Calculated properties

compound, symmetry, system, functional, remark, result
4H-carborundum, -, "(O_{i} + B_{C}) complex, 4H polytype, charge -1, on the C site with 4 Si at 1.89 Å, atom: O with 1 B at 1.43 Å and 2 Si at 1.58 to 2.09 Å, part of the defect", DFT-r2SCAN, -, ground-state q_Bader(O) -1.66 e
α-aluminum(III) oxide, R-3c, "Au_{Al} defect, q = -2", DFT-r2SCAN, -, mean Bader charge on 3 O atoms at 2.1 Å from the defect centre -1.54 e; mean Bader charge on 3 O atoms at 2.7 Å from the defect centre -1.64 e; mean Bader charge on 3 O atoms at 2.9 Å from the defect centre -1.68 e; mean Bader charge on 3 Al atoms at 2.9 Å from the defect centre 2.51 e; mean Bader charge on 3 Al atoms at 3.0 Å from the defect centre 2.51 e; QTAIM charge of a single Al atom 3.2 Å away from the defect centre 2.52 e
pristine p(2×2)-reconstructed Ge(100) with buckled dimers, -, "O atom (bonded to C, and to Ge of the surface) of intact adsorbed HCOOH, adsorbate coverage of 0.78 per nm²", r2SCAN on r2SCAN+rVV10 geometries, "less sure, as electrons probably drifted into a level that the hole pulls down", "QTAIM charge of O in the presence of the core hole, including the hole's charge -0.71 e; adsorbate Bader electron gain in the core-hole state (overstates charge transfer) 0.30"
(101) surface of α-cristobalite SiO2 with a single-silanol density of 4.9 nm⁻², -, "surface O atom (bonded to H, and to Xe of the adsorbate; accepting an H bond from O, donating an H bond to O; 1.4 Å above the adsorbate-free surface's top heavy atom) beside reacted XeF2 (split into FHOXe (with OH from the slab, with no bond to the surface) and F (on Si)), adsorbate coverage of 0.61 per nm²", r2SCAN on r2SCAN+rVV10 geometries, other products may be lower, "ground-state partial charge on O from Bader analysis -1.09 e; QTAIM charge of O in the presence of the core hole, including the hole's charge -0.76 e"
cubic diindium trioxide, -, "(O_{i} + H_{i}) complex, charge +1, atom: O with 1 O at 1.49 Å and 3 In at 2.16 to 2.25 Å, bonded to the defect's own O", DFT-r2SCAN, -, ground-state q_Bader(O) -0.72 e; O Bader charge variation ΔQ with respect to the perfect lattice 0.57 e
monoclinic indium gallium zinc oxide (InGaZnO4), P2/m, "(V_{In} + Ga_{Zn}) complex, row-ordered Ga/Zn, charge state -2, at the In site coordinated by 6 O (2.15–2.21 Å)", DFT-r2SCAN, -, mean Bader charge on 2 O atoms at 3.3 Å from the defect centre -1.28 e; mean Bader charge on 2 In atoms at 3.6 Å from the defect centre 1.94 e; mean Bader charge on 2 O atoms at 4.0 Å from the defect centre -1.29 e; mean Bader charge on 2 In atoms at 4.4 Å from the defect centre 1.94 e
bare m-HfO2(001) surface, -, "surface O atom (bonded to H and 2 Hf; donating an H bond to Cl; 0.1 Å above the adsorbate-free surface's top heavy atom) beside reacted HCl (split into Cl (on Hf) and H (on O)), adsorbate coverage of 0.95 per nm²", r2SCAN on r2SCAN+rVV10 geometries, "the surface is metastable, as it has a lower form; other products may be lower", "ground-state partial charge on O from Bader analysis -1.32 e; QTAIM charge of O in the presence of the core hole, including the hole's charge -0.83 e"
monoclinic zirconium(IV) oxide, P2_1/c, "(O_{i} + O_{i}) complex, q = +2", DFT-r2SCAN, -, "QTAIM charge of a single O atom 0.5 Å away from the defect centre -0.70 e; net Bader charge of one oxygen atom located 1.9 Å from the center of the defect, for the lower-valued of 2 kinds of site there -0.70 e; O QTAIM charge (single atom, 1.9 Å from the defect centre, higher-valued of 2 site types there) -0.17 e; mean Bader charge on 2 Zr atoms at 2.2 Å from the defect centre 2.65 e; QTAIM charge of a single O atom 2.6 Å away from the defect centre -1.35 e; QTAIM charge of a single O atom 2.7 Å away from the defect centre -0.69 e"
NiSi, Pnma, "O off-centre on a vacant Ni site, MnP type structure, 96-site supercell", DFT-r2SCAN, -, net Bader charge of oxygen -1.73 e; closest O-Si contact 1.74 Å; displacement of O from the ideal lattice site 1.14 Å; coordination number of O 3; relaxation volume 2.4 Å3; minimum principal value of the elastic dipole tensor P_ij -4.1 eV
Ru(0001)-(2×2) with 0.25 ML of O in hcp sites, -, "O atom (bonded to C, and to Ru of the surface) of intact adsorbed tBuCOOH, adsorbate coverage of 0.99 per nm²", r2SCAN on r2SCAN+rVV10 geometries, -, "ground-state partial charge on O from Bader analysis -1.21 e; QTAIM charge of O in the presence of the core hole, including the hole's charge -0.74 e; adsorbate Bader electron gain in the core-hole state (overstates charge transfer) 0.49"
"TiN(111) covered by 2/3 ML O + 1/3 ML OH, both on the N sites that continue the bulk lattice", -, "O atom (in CH3O3S, which has no bond to the surface; bonded to S; accepting an H bond from O; one of 3 alike) of reacted MeSO3H (split into CH3O3S (with no bond to the surface) and H (on O)), adsorbate coverage of 1.08 per nm²", r2SCAN on r2SCAN+rVV10 geometries, an idealized termination; other products may be lower, ground-state partial charge on O from Bader analysis -1.35 e; range (max − min) of O 1s shifts over like atoms in the initial-state approximation 0.32 eV
B1 magnesium monoxide, -, "(V_{O} + V_{Mg}) complex, q = 0", DFT-r2SCAN, -, mean Bader charge on 4 O atoms at 2.5 Å from the defect centre -1.64 e; mean Bader charge on 4 Mg atoms at 2.5 Å from the defect centre 1.65 e; mean Bader charge on 2 Mg atoms at 3.1 Å from the defect centre 1.67 e; QTAIM charge of a single O atom 3.3 Å away from the defect centre -1.64 e; QTAIM charge of a single Mg atom 3.3 Å away from the defect centre 1.65 e; mean Bader charge on 4 Mg atoms at 3.7 Å from the defect centre 1.67 e
"Si(100)-(2×1):H,OH with one of each on every dimer and all OH along the same edge of the row", -, "O atom (in C3H7O; bonded to C, and to Si of the surface) of reacted acetone (turned into C3H7O (with H from the slab, on Si)), adsorbate coverage of 0.85 per nm²", r2SCAN on r2SCAN+rVV10 geometries, other products may be lower, "ground-state partial charge on O from Bader analysis -1.39 e; QTAIM charge of O in the presence of the core hole, including the hole's charge -0.81 e; adsorbate Bader electron gain in the core-hole state (overstates charge transfer) 0.22"
monoclinic hafnium zirconate (HfZrO4), Pc, "Ga_{Hf} defect, polar orthorhombic phase, alternating Hf/Zr (001) layers, charge state -1", DFT-r2SCAN, -, QTAIM charge of a single O atom 1.9 Å away from the defect centre -1.32 e; mean Bader charge on 2 O atoms at 2.0 Å from the defect centre -1.31 e; mean Bader charge on 2 O atoms at 2.1 Å from the defect centre -1.33 e; QTAIM charge of a single O atom 2.3 Å away from the defect centre -1.32 e; QTAIM charge of a single O atom 2.7 Å away from the defect centre -1.29 e; QTAIM charge of a single O atom 3.2 Å away from the defect centre -1.32 e
cubic hafnium(III) nitride (HfN), Fm-3m, "diffusion of interstitial oxygen, highest-lying saddle configuration for diffusion in 3D, oxygen neighboured by 4 Hf and 2 N, host nitrogen dislodged from lattice sites", DFT-r2SCAN, -, net Bader charge of oxygen -1.29 e; QTAIM atomic basin volume of O 8.6 Å3
anatase (titanium(IV) oxide), -, "Mg_{Ti} defect, charge -2, atom: O with 2 Ti at 1.86 to 1.87 Å and 1 Mg at 2.10 Å, 2.1 Å from the defect", DFT-r2SCAN, -, ground-state q_Bader(O) -1.18 e; O Bader charge variation ΔQ with respect to the perfect lattice -0.02 e
slab of orthorhombic Hf0.5Zr0.5O2 between the (001) faces of two tungsten electrodes, -, O atom (bonded to 1 Zr at 1.90 Å and 1 W at 1.91 Å with an angle of 142°; 1.7 Å into the orthorhombic Hf0.5Zr0.5O2 from the electrode's outer plane that the polarization points away from) in a stack, DFT-r2SCAN, one small model of the interface, Bader partial charge q of oxygen (ground state) -1.25 e; increase in electron population on the core-hole atom from states within about 1 eV of the Fermi energy -0.01
cubic scandium sesquioxide, -, "V_{O} defect, q = +2", DFT-r2SCAN, -, mean Bader charge on 2 O atoms at 3.5 Å from the defect centre -1.38 e; QTAIM charge of a single Sc atom 3.7 Å away from the defect centre 2.08 e; QTAIM charge of a single O atom 4.1 Å away from the defect centre -1.35 e; QTAIM charge of a single O atom 4.2 Å away from the defect centre -1.35 e; mean Bader charge on 2 O atoms at 4.3 Å from the defect centre -1.35 e
wurtzite ZnO, P63mc, "Li on Zn's site, charge -1, atom: O with 3 Zn at 1.92 to 1.93 Å and 1 Li at 1.98 Å, 2.0 Å from the defect", DFT-r2SCAN, -, ground-state q_Bader(O) -1.29 e; O Bader charge variation ΔQ with respect to the perfect lattice -0.02 e
"Mo(110)-(2×1)-O (θ = 1/2, 3-fold hollow sites)", -, "O atom (in C4H10AlO; bonded to C and Al, and to Mo of the surface) of reacted AlMe2(OiPr) (split into C4H10AlO (on Mo and O) and CH3 (on Mo)), adsorbate coverage of 0.89 per nm²", r2SCAN on r2SCAN+rVV10 geometries, other products may be lower, "ground-state partial charge on O from Bader analysis -1.35 e; QTAIM charge of O in the presence of the core hole, including the hole's charge -0.82 e; adsorbate Bader electron gain in the core-hole state (overstates charge transfer) 0.36"
rutile tin(IV) oxide, -, "H_{i} defect, charge +1, atom: O with 1 H at 0.99 Å and 3 Sn at 2.19 to 2.21 Å, 1.0 Å from the defect", DFT-r2SCAN, -, ground-state q_Bader(O) -1.32 e; O Bader charge variation ΔQ with respect to the perfect lattice -0.03 e
beta-gallium sesquioxide, C2/m, "(Ga_{i} + N_{O}) complex, charge +2, on the Ga site with 4 O at 1.84 to 1.87 Å and the O site with 3 Ga at 1.84 to 1.94 Å, atom: O with 4 Ga at 1.89 to 2.07 Å, 2.0 Å from the defect", DFT-r2SCAN, -, ground-state q_Bader(O) -1.30 e; O Bader charge variation ΔQ with respect to the perfect lattice 0.00 e
bare GaN(10-10), -, "O atom (in ClMoO2; bonded to Mo) of the adsorbed product of the step MoO2Cl2 → MoO2Cl* + Cl*, coverage 1.01 per nm²", r2SCAN on r2SCAN+rVV10 geometries, the product may have lower forms, ground-state partial charge on O from Bader analysis -0.71 e
ZrSiO4, I41/amd, "interstitial H, charge +1, atom: O with 1 H at 1.00 Å, 1 Si at 1.71 Å and 2 Zr at 2.32 to 2.49 Å, 1.0 Å from the defect", DFT-r2SCAN, -, ground-state q_Bader(O) -1.48 e; O Bader charge variation ΔQ with respect to the perfect lattice 0.00 e
rutile germanium(IV) oxide, -, "Zr_{Ge} defect, charge 0, atom: O with 2 Ge at 1.86 to 1.87 Å and 1 Zr at 2.04 Å, 2.0 Å from the defect", DFT-r2SCAN, -, ground-state q_Bader(O) -1.31 e; O Bader charge variation ΔQ with respect to the perfect lattice -0.02 e